[r²SCAN] wurtzite AlN (P63mc, #186), under biaxial strain of -1.6% in the (11-20) plane: lattice constant a = 3.076 Å, lattice constant c = 4.896 Å, density = 3.349 g/cm³, mean distance to the nearest neighbour = 1.870 Å, shortest distance from Al to its first shell of neighbours = 1.870 Å, longest distance from Al to its first shell of neighbours = 1.882 Å [experiment: unstrained AlN (P63mc): density 3.23 g/cm³ (298 K); unstrained AlN (cph, P63mc): a = 3.11, c = 4.965 Å]
[r²SCAN] FeSbO4 (Cmmm, #65): lattice constant a = 6.472 Å, lattice constant b = 6.706 Å, lattice constant c = 3.077 Å, density = 6.009 g/cm³, mean distance to the nearest neighbour = 1.982 Å, mean distance from Sb to its 6 nearest neighbours = 1.992 Å [experiment: FeSbO4 (rutile, P42/mnm): density 6 g/cm³ (powder)]
[r²SCAN] alpha-PbO2-type GeO2 (Pbcn, #60), under biaxial strain of -0.75% in the (001) plane: lattice constant a = 4.278 Å, lattice constant b = 5.286 Å, lattice constant c = 4.796 Å, density = 6.408 g/cm³, mean distance to the nearest neighbour = 1.858 Å, shortest distance from O to its first shell of neighbours = 1.858 Å [experiment: unstrained GeO2 (tetragonal, P42/mnm): density 6.24 g/cm³]
[r²SCAN] Ba4GeAs (P4/mmm, #123): lattice constant a = 5.617 Å, lattice constant c = 7.922 Å, density = 4.629 g/cm³, mean distance to the nearest neighbour = 3.436 Å, mean distance from As to its 8 nearest neighbours = 3.435 Å